DFT results

| Formula | Space group | Case | Theory | Remark | net magnetization [Bohr magnetons per atom] |
|---|---|---|---|---|---|
| orthorhombic F4NiSr | Cmc2_1 | (010) facet, thickness t = 7.2 Å | GGA-PBEsol | not the ground state | 0.33 |
| hexagonal CrRh2 | P6_3/mmc | (10-10) facet, thickness t = 9.2 Å | GGA-PBEsol | doubtful | 0.11 |
| cubic AlIrMn2 | F-43m | - | SCAN+rVV10 | - | 2.00 |
| TbTi2Ga4 | I4/mmm | (101) surface, 4.2 Å film | HSE06 hybrid DFT | - | 1.21 |